{"formula": "hexagonal cobalt(30-31) surface", "sg": "P63/mmc, hexagonal", "case": "unreconstructed, terrace ending in a close pair of planes, vicinal to (10-10), second lowest-energy edge termination in PBEsol, whose least coordinated atom is Co with 6 neighbours", "xc": "LDA on rescaled PBEsol geometries", "remark": "not checked against measurements", "specific surface energy [J/m^2]": 3.31, "experiment": "Co (Fm-3m): mean surface energy 2.282 J/m² (high temperature, near melting point)"}
{"formula": "a free-standing (110) film of 8 cation layers cut from cubic (fluorite, Fm-3m) CeO2", "case": "at +2% biaxial strain, bare", "xc": "PBEsol on r2SCAN+rVV10 geometries", "remark": "not checked against measurements", "specific surface energy (mean of both faces, relative to the equally strained crystal) [J/m^2]": 1.16, "energy relative to the bulk cubic (fluorite, Fm-3m) phase without strain [meV per cation]": 432.0, "energy of the equally strained crystal that it was cut from relative to the bulk cubic (fluorite, Fm-3m) phase without strain [meV per cation]": 41.0, "absolute difference in E_vac between the top and bottom surfaces [eV]": 0.00}
{"formula": "polar o-phase (Pca21) Hf0.5Zr0.5O2 (111) film with 10 layers of metal ions and vacuum on both sides", "case": "polar axis c, Hf and Zr in alternate planes, with 4 H2O taken up on each face and 1 × (H⁺ taken off on the positive face and H⁺ added on the negative face) per 45 Å² cell", "xc": "r2SCAN+rVV10", "remark": "not checked against measurements", "specific surface energy (mean of both faces, relative to the crystal and free H2O at 0 K) [J/m^2]": -0.30, "total energy referenced to the bulk monoclinic (P21/c) crystal and isolated H2O molecules at T = 0 K [meV per cation]": -4.3, "E_rel of the parent crystal (reference: bulk monoclinic P21/c) [meV per cation]": 38.7, "E_ads(H2O) per cell vs. the bare slab (negative = favourable) [eV]": -12.023}
{"formula": "polar o-phase (Pca21) ZrO2 (010) film with 4 layers of metal ions and vacuum on both sides", "case": "polar axis c, bare", "xc": "LDA on r2SCAN+rVV10 geometries", "remark": "not checked against measurements; it may have no barrier to the lower form; only metastable", "specific surface energy (mean of both faces) [J/m^2]": 1.91, "relative energy ΔE referenced to monoclinic P21/c bulk [meV per cation]": 839.2, "absolute difference in E_vac between the top and bottom surfaces [eV]": 0.00}
{"formula": "tungsten disilicide(320) surface", "case": "C11b structure, unreconstructed, vicinal to (110)", "xc": "RPBE on rescaled PBEsol geometries", "remark": "not checked against measurements", "specific surface energy [J/m^2]": 2.24}
{"formula": "free-standing HfO2 slab (parent phase: tetragonal P42/nmc, orientation: (112), cation layers: 8)", "case": "indexed on a 3.6 × 3.6 × 5.2 Å cell, at +3% biaxial strain, bare", "xc": "r2SCAN on r2SCAN+rVV10 geometries", "remark": "not checked against measurements; it may have no barrier to the lower form; only metastable", "specific surface energy (mean of both faces, relative to the equally strained crystal) [J/m^2]": 1.73, "E_rel (ref. bulk m-phase, P21/c, at zero strain) [meV per cation]": 704.9}
{"formula": "freestanding (0001)-oriented film of wurtzite ZnO (P63mc, 6 cation layers thick)", "case": "2×2 cell, with 2 × (OH⁻ added on the positive face and H⁺ added on the negative face) per 36 Å² cell", "xc": "r2SCAN on r2SCAN+rVV10 geometries", "remark": "not checked against measurements", "specific surface energy (mean of both faces, relative to the crystal and free H2O at 0 K) [J/m^2]": 0.49, "energy with respect to bulk wurtzite (P63mc) and gas-phase H2O at 0 K [meV per cation]": 92.2}
{"formula": "a free-standing (100) film of 6 cation layers cut from α-PbO2-type (Pbcn) GeO2", "case": "indexed on a 4.3 × 5.3 × 4.8 Å cell, with 1 HF taken up on each face per 25 Å² cell", "xc": "PBEsol on r2SCAN+rVV10 geometries", "remark": "not checked against measurements", "specific surface energy (mean of both faces, relative to the crystal and free HF at 0 K) [J/m^2]": 0.33, "ΔE vs. bulk rutile (P42/mnm) + free HF at 0 K [meV per cation]": 184.6, "excess energy of the underlying bulk polymorph over bulk rutile (P42/mnm) [meV per cation]": 98.0, "total-energy change on adsorption per HF added to the pristine slab (negative if stabilizing) [eV]": -2.069}